Calculated properties

formula & symmetry & case & theory & result \\
\hline
hexagonal LaAuSi & No. 187 & 197Au Mössbauer spectroscopy & DFT-r2SCAN & quadrupole splitting (Au) 4.54 mm/s; field gradient Vzz (Au) 42.8 ×10²¹ V/m²; field gradient's asymmetry (Au) 0.00 \\
monoclinic GaIrSe3 & No. 11 & 193Ir Mössbauer spectroscopy & r2SCAN+rVV10 & quadrupole splitting (Ir) 2.10 mm/s; field gradient Vzz (Ir) 12.2 ×10²¹ V/m²; field gradient's asymmetry (Ir) 0.87 \\
Y5Ir2Ag & I4/mcm & 193Ir Mössbauer spectrum & DFT-r2SCAN & quadrupole splitting (Ir) -2.12 mm/s; field gradient Vzz (Ir) -13.2 ×10²¹ V/m²; field gradient's asymmetry (Ir) 0.51 \\
orthorhombic LaYPdAu & No. 38 & 197Au Mössbauer spectroscopy & DFT-r2SCAN & quadrupole splitting (Au) 1.98 mm/s; field gradient Vzz (Au) 18.6 ×10²¹ V/m²; field gradient's asymmetry (Au) 0.11 \\
tetragonal Ca2IrPd3Sb4 & No. 115 & 193Ir Mössbauer spectroscopy & DFT-r2SCAN & quadrupole splitting (Ir) -1.29 mm/s; field gradient Vzz (Ir) -8.37 ×10²¹ V/m²; field gradient's asymmetry (Ir) 0.00 \\
La5IrAg2 & Pbam & 193Ir Mössbauer spectrum & DFT-r2SCAN & quadrupole splitting (Ir) 7.33 mm/s; field gradient Vzz (Ir) 47.5 ×10²¹ V/m²; field gradient's asymmetry (Ir) 0.01 \\
Ca2AuZn3Al4 & P-4m2 & 197Au Mössbauer spectrum & DFT-r2SCAN & quadrupole splitting (Au) -0.91 mm/s; field gradient Vzz (Au) -8.54 ×10²¹ V/m²; field gradient's asymmetry (Au) 0.00 \\
PdAuF6 & P21/c & 197Au Mössbauer spectrum & DFT-r2SCAN & quadrupole splitting (Au) -3.14 mm/s; field gradient Vzz (Au) -29.5 ×10²¹ V/m²; field gradient's asymmetry (Au) 0.14 \\
tetragonal BaAuIn2Sn & No. 107 & 197Au Mössbauer spectroscopy & DFT-r2SCAN & quadrupole splitting (Au) -0.67 mm/s; field gradient Vzz (Au) -6.33 ×10²¹ V/m²; field gradient's asymmetry (Au) 0.00 \\
tetragonal La3Au2Zn & No. 123 & 197Au Mössbauer spectroscopy & DFT-r2SCAN & quadrupole splitting (Au) -0.32 mm/s; field gradient Vzz (Au) -3.06 ×10²¹ V/m²; field gradient's asymmetry (Au) 0.00 \\
La6AuTe2 & P-62m & 197Au Mössbauer spectrum & r2SCAN+rVV10 & quadrupole splitting (Au) 2.50 mm/s; field gradient Vzz (Au) 23.5 ×10²¹ V/m²; field gradient's asymmetry (Au) 0.06 \\
hexagonal YAuGe & No. 189 & 197Au Mössbauer spectroscopy & DFT-r2SCAN & quadrupole splitting (Au) -1.07 mm/s; field gradient Vzz (Au) -9.57 ×10²¹ V/m²; field gradient's asymmetry (Au) 0.56 \\
tetragonal Ca3AuSn2 & No. 123 & 197Au Mössbauer spectroscopy & DFT-r2SCAN & quadrupole splitting (Au) 1.21 mm/s; field gradient Vzz (Au) 11.4 ×10²¹ V/m²; field gradient's asymmetry (Au) 0.00 \\
Pd8AuSb2 & Cm & 197Au Mössbauer spectrum & DFT-r2SCAN & quadrupole splitting (Au) 1.11 mm/s; field gradient Vzz (Au) 10.2 ×10²¹ V/m²; field gradient's asymmetry (Au) 0.39 \\
TiTa5Ir2 & P-4m2 & 193Ir Mössbauer spectrum & DFT-r2SCAN & quadrupole splitting (Ir) 0.64 mm/s; field gradient Vzz (Ir) 3.75 ×10²¹ V/m²; field gradient's asymmetry (Ir) 0.83 \\
monoclinic Pb5AuCl12 & No. 12 & 197Au Mössbauer spectroscopy & r2SCAN+rVV10 & quadrupole splitting (Au) 0.49 mm/s; field gradient Vzz (Au) 4.49 ×10²¹ V/m²; field gradient's asymmetry (Au) 0.39 \\
trigonal MgIrAsO6 & No. 163 & 193Ir Mössbauer spectroscopy & DFT-r2SCAN & quadrupole splitting (Ir) 0.93 mm/s; field gradient Vzz (Ir) 6.01 ×10²¹ V/m²; field gradient's asymmetry (Ir) 0.00 \\
tetragonal Y4Rh2IrCu & No. 123 & 193Ir Mössbauer spectroscopy & DFT-r2SCAN & quadrupole splitting (Ir) -0.49 mm/s; field gradient Vzz (Ir) -3.16 ×10²¹ V/m²; field gradient's asymmetry (Ir) 0.00 \\
rhombohedral Mg4AgAu2 & No. 166 & 197Au Mössbauer spectroscopy & DFT-r2SCAN & quadrupole splitting (Au) 0.19 mm/s; field gradient Vzz (Au) 1.77 ×10²¹ V/m²; field gradient's asymmetry (Au) 0.00 \\
orthorhombic ScIrZn & No. 63 & 193Ir Mössbauer spectroscopy & DFT-r2SCAN & quadrupole splitting (Ir) 2.91 mm/s; field gradient Vzz (Ir) 17.6 ×10²¹ V/m²; field gradient's asymmetry (Ir) 0.66 \\
monoclinic Sr2Ir2Al3 & No. 12 & 193Ir Mössbauer spectroscopy & DFT-r2SCAN & quadrupole splitting (Ir) -4.39 mm/s; field gradient Vzz (Ir) -27.2 ×10²¹ V/m²; field gradient's asymmetry (Ir) 0.53 \\
BaSrLa2Ir & P4/mmm & 193Ir Mössbauer spectrum & DFT-r2SCAN & quadrupole splitting (Ir) -5.32 mm/s; field gradient Vzz (Ir) -34.5 ×10²¹ V/m²; field gradient's asymmetry (Ir) 0.00 \\
monoclinic NiAuSb4 & No. 14 & 197Au Mössbauer spectroscopy & DFT-r2SCAN & quadrupole splitting (Au) 0.38 mm/s; field gradient Vzz (Au) 3.34 ×10²¹ V/m²; field gradient's asymmetry (Au) 0.67 \\
tetragonal ZrTi3Ir4 & No. 123 & 193Ir Mössbauer spectroscopy & DFT-r2SCAN & quadrupole splitting (Ir) 0.14 mm/s \\
monoclinic Au2P2Se6 & No. 12 & 197Au Mössbauer spectroscopy & r2SCAN+rVV10 & quadrupole splitting (Au) 1.37 mm/s; field gradient Vzz (Au) 12.9 ×10²¹ V/m²; field gradient's asymmetry (Au) 0.11 \\
orthorhombic ZrTi2Au & No. 40 & 197Au Mössbauer spectroscopy & DFT-r2SCAN & quadrupole splitting (Au) 0.16 mm/s; field gradient Vzz (Au) 1.46 ×10²¹ V/m²; field gradient's asymmetry (Au) 0.50 \\
monoclinic Cs3RbAu2As2 & No. 6 & 197Au Mössbauer spectroscopy & r2SCAN+rVV10 & quadrupole splitting (Au) -5.68 mm/s; field gradient Vzz (Au) -53.5 ×10²¹ V/m²; field gradient's asymmetry (Au) 0.03 \\
monoclinic AuSbBr4 & No. 15 & 197Au Mössbauer spectroscopy & r2SCAN+rVV10 & quadrupole splitting (Au) -3.91 mm/s; field gradient Vzz (Au) -36.9 ×10²¹ V/m²; field gradient's asymmetry (Au) 0.04 \\
tetragonal Ag4Au4Ga & No. 139 & 197Au Mössbauer spectroscopy & DFT-r2SCAN & quadrupole splitting (Au) -0.33 mm/s; field gradient Vzz (Au) -2.90 ×10²¹ V/m²; field gradient's asymmetry (Au) 0.66 \\
Ta2NbAu & P4/mmm & 197Au Mössbauer spectrum & DFT-r2SCAN & quadrupole splitting (Au) -2.08 mm/s; field gradient Vzz (Au) -19.6 ×10²¹ V/m²; field gradient's asymmetry (Au) 0.00 \\
monoclinic Cu3Au2Al2 & No. 12 & 197Au Mössbauer spectroscopy & DFT-r2SCAN & quadrupole splitting (Au) 1.32 mm/s; field gradient Vzz (Au) 11.4 ×10²¹ V/m²; field gradient's asymmetry (Au) 0.73 \\
La5AuIn4 & P4/mmm & 197Au Mössbauer spectrum & DFT-r2SCAN & quadrupole splitting (Au) 0.56 mm/s; field gradient Vzz (Au) 5.29 ×10²¹ V/m²; field gradient's asymmetry (Au) 0.00 \\